DFT results

| formula | space group | method | remark | density ρ [g/cm3] |
|---|---|---|---|---|
| CsAgCl3 | I4/mmm | r2SCAN+rVV10 | - | 4.29 |
| Bi3PS3 | P21/m | r2SCAN+rVV10 | - | 6.75 |
| C20H14F4O4 | P-1 | r2SCAN+rVV10 | - | 1.61 |
| HgBiSb | C2/m | r2SCAN+rVV10 | - | 9.72 |
| Mn4Co11Ge5 | R-3m | DFT (r2SCAN) | - | 8.87 |
| SrCu2SbAs | P4/nmm | DFT (r2SCAN) | - | 6.65 |
| Ti6InGe | Amm2 | DFT (r2SCAN) | - | 5.75 |
| Na2CuP4O12 | C2/c | DFT (r2SCAN) | - | 2.91 |
| Sr2Ti2O5 | P4/mmm | r2SCAN+U | - | 4.94 |
| Sc2InSn2 | P4/mbm | DFT (r2SCAN) | - | 6.15 |
| YAuGeTe3 | P2_1/m | r2SCAN+rVV10 | elastically unstable | 7.06 |
| Sr2Pd4InSb3 | P-4m2 | DFT (r2SCAN) | - | 7.74 |